Computed values

PbHgS2 [P-4m2, No. 115] by r²SCAN => cell volume per atom 30.6 Å³ per atom
Ti5NbCo6 [Immm] by r²SCAN => formation energy from the elements -0.25 eV atom⁻¹